Computed values

r²SCAN predicts that CoLaN3 (Cmmm) has a net magnetic moment μ of 0.00 μ_B/atom.
r²SCAN+U gives ULiNaBr6 (P-31c) an average partial charge on sodium by Bader partitioning of 0.89 e, an average partial charge on lithium by Bader partitioning of 0.92 e, an average partial charge on uranium by Bader partitioning of 2.27 e and an average partial charge on bromine by Bader partitioning of -0.68 e.
HSE06 predicts that Pb3B3O10N (Pnma) has a calculated smallest direct gap of 4.51 eV, a calculated electronic band gap Eg with SOC included of 4.30 eV and a calculated Eg^dir (with SOC) of 4.30 eV.
r²SCAN gives AuLa2Sr (P4mm) a 11 component of the elastic stiffness tensor in Voigt notation of 57.3 GPa, a 12 component of the elastic stiffness tensor in Voigt notation of 13.3 GPa, a 13 component of the elastic stiffness tensor in Voigt notation of 14.4 GPa, a 33 component of the elastic stiffness tensor in Voigt notation of 38.3 GPa, a 44 component of the elastic stiffness tensor in Voigt notation of 15.3 GPa and a 66 component of the elastic stiffness tensor in Voigt notation of 13.3 GPa.
r²SCAN gives CoHf (Cmcm) an absolute value of the spin moment μS at the Hf site (SOC included) of 0.13 μB.
r²SCAN predicts that La3ScGa2 (Ibam) has a plasma frequency of 2.18 eV, a root-mean-square Fermi velocity of 2.96 ×10⁵ m/s, a ρλ of 33.7 ×10⁻¹⁶ Ω m², a smallest principal plasma frequency of 1.93 eV, a largest principal plasma frequency of 2.45 eV and a product of bulk resistivity and mean free path (ρ0λ) along the optimal axis of 27.8 ×10⁻¹⁶ Ω m².
r²SCAN predicts that BeLi2B2O5 (C2/c) has a hull distance of 33 meV per atom, an atomisation energy per atom of 5.97 eV per atom and a D_calc of 2.34 g cm⁻³.
r²SCAN gives Ir2InGa (P4/mmm) a nearest-neighbour bond length d(Ir–Ga) of 2.60 Å and a nearest-neighbour bond length d(Ir–In) of 2.84 Å.
r²SCAN gives SnTi3C2 MAX phase (P63/mmc) an unscreened plasma energy of the conduction electrons of 4.00 eV, an unscreened plasma energy (minimum over polarisation directions) of 3.46 eV, a lowest plasmon energy of 16.21 eV, an opaque-surface solar absorptance α_sol of 47 %, a light transmittance τv of a 10 nm layer of 25 % and a bandwidth of hyperbolic dispersion of 0.00 eV.
r²SCAN+SOC predicts that Ca3P6O6N8 (P-3) has a valence-band spin splitting Δv of 0.00 meV, a spin-splitting parameter α of the valence band of 0.00 eV Å, a SOC-induced conduction-band spin splitting of 0.00 meV and a spin-splitting coefficient α for conduction electrons of 0.00 eV Å.
r²SCAN shifted to the HSE06 gap+SOC predicts that PbFrAs (R3m) has an ordinary refractive index at 589 nm of 3.81 and a c-axis refractive index at 589 nm of 3.22.
r²SCAN predicts that olivine-type Mg2GeS4 has an average partial charge on magnesium by Bader partitioning of 1.71 e, an average partial charge on germanium by Bader partitioning of 1.45 e and an average partial charge on sulfur by Bader partitioning of -1.22 e.
r²SCAN+rVV10 predicts that Sr2SiSe4 (P21/m) has an electron effective mass at 2° from the c axis of 0.37 mₑ, an effective electron mass in the b direction of 1.0 mₑ and a conduction-band effective mass 2° off the bc-plane normal of 3.4 mₑ.
r²SCAN predicts that PdVTi4 (C2/m) has a nearest-neighbour bond length d(Ti–V) of 2.73 Å and a nearest-neighbour bond length d(Ti–Pd) of 2.75 Å.
r²SCAN predicts that CuEr2B4O10 (P21/c) has a NV (300 K) of 1.2e+21 cm^-3, a splitting between the top valence band and the next same-spin band of 0.00 eV and a magnitude of the VBM offset between spin channels of 0.34 eV.
r²SCAN+rVV10 predicts that RbPbSnBr5 (C2/c) has an average partial charge on rubidium by Bader partitioning of 0.86 e, an average partial charge on lead by Bader partitioning of 1.20 e, an average partial charge on tin by Bader partitioning of 1.17 e and an average partial charge on bromine by Bader partitioning of -0.65 e.
r²SCAN+rVV10 predicts that UGa2Br8 (C2/m) has an electron DOS effective mass of 4.6 mₑ, an effective density of states in the conduction band at room temperature of 2.5e+20 cm^-3, an energy difference from the first conduction band to the next with the same spin of 0.04 eV, an energy separation to the opposite-spin conduction band minimum of 0.87 eV, a hole density-of-states effective mass of 15 mₑ and a NV (300 K) of 1.4e+21 cm^-3.
r²SCAN+U+rVV10 gives TiNaRb2Br6 (C2/m) a volume of 31.1 Å³/atom.
r²SCAN gives Zr6Co5Ir (Cmmm) a nearest-neighbour bond length d(Zr–Co) of 2.76 Å and a nearest-neighbour bond length d(Zr–Ir) of 2.81 Å.
r²SCAN predicts that La2Pt6Si (C2/m) has an ε1 at 633 nm of -1.6 and an imaginary part of the dielectric function at 633 nm of 26.
r²SCAN+rVV10 gives Y2S3 (yttrium(III) sulfide) (C2/m) a splitting of the top two valence bands of 0.03 eV.
r²SCAN predicts that rhombohedral Cr2Se3 (R-3) has an ε2 at 0.5 eV excluding the intraband (Drude) term of 13, an ε2 at 0.75 eV excluding the intraband (Drude) term of 11, an ε2 at 1 eV excluding the intraband (Drude) term of 11, an ε2 at 1.25 eV excluding the intraband (Drude) term of 8.7, an ε2 at 1.5 eV excluding the intraband (Drude) term of 8.4 and an ε2 at 2 eV excluding the intraband (Drude) term of 7.9.
r²SCAN predicts that Fe6RhIr5 (Cmmm) has a DOS(EF) (with SOC) of 0.28 per eV per atom and a binding energy per atom relative to free atoms (SOC included) of 5.60 eV per atom.
r²SCAN+U gives CoLiFr2F6 (C2/m) a net magnetic moment μ of 0.00 μ_B/atom.
r²SCAN gives Ti3NiRhIrGa3 (P-6) an ε2 at 3 eV excluding the intraband (Drude) term of 19 and an ε2 at 5 eV excluding the intraband (Drude) term of 10.
r²SCAN predicts that GaVTiC (P-3m1) has a modulus of the vanadium nuclear quadrupole coupling e²Qq/h of 0.347 MHz, a maximum vanadium nuclear quadrupole resonance (NQR) frequency of 0.074 MHz, a Vzz at the Ga nucleus of -14.3 ×10²¹ V/m², an electric field gradient asymmetry η at the gallium nucleus of 0.00, a modulus of the gallium nuclear quadrupole coupling e²Qq/h of 59.1 MHz and a maximum gallium nuclear quadrupole resonance (NQR) frequency of 29.6 MHz.
r²SCAN+rVV10 gives NaTlCe2Te4 (P2/m) a hull distance of 12 meV per atom, an atomisation energy per atom of 4.17 eV per atom and a D_calc of 5.96 g cm⁻³.
r²SCAN+rVV10 gives YLi2RbCl6 (R-3) a volume of 28.5 Å³/atom.
r²SCAN gives Pb4PdCs3 (Pmmn) a Pb 6p orbital occupancy per atom of 2.7 and a mean energy of the filled lead 6p states measured from the Fermi level of -1.40 eV.
r²SCAN+U+rVV10 predicts that NaSnVCl6 (P-31c) has a Sn 5s orbital occupancy per atom of 1.9, a mean energy of the filled tin 5s states measured from the valence band edge of -4.70 eV, a Sn 5p orbital occupancy per atom of 1.3, a V 3d orbital occupancy per atom of 3.4, a mean energy of the filled vanadium 3d states measured from the valence band edge of -2.27 eV and a Cl 3p orbital occupancy per atom of 5.5.
r²SCAN+U+rVV10 predicts that SnMnAg2Br6 (R-3) has a hull distance of 43 meV per atom, a D_calc of 5.13 g cm⁻³ and an E_form (SOC) of -0.752 eV per atom.
r²SCAN predicts that CuSr2SbS5 (Cmc21) has a nearest-neighbour bond length d(Cu–S) of 2.20 Å, a nearest-neighbour bond length d(Sb–S) of 2.49 Å and a nearest-neighbour bond length d(Sr–S) of 2.93 Å.